DFT results

formula; space group; system; theory; surface energy [J/m2]
(0001)-oriented Ge3Te4 surface; R-3m, No. 166; -; r2SCAN; 0.06
Sn15VTe16; Im-3m; (310) surface; r2SCAN+rVV10; 0.38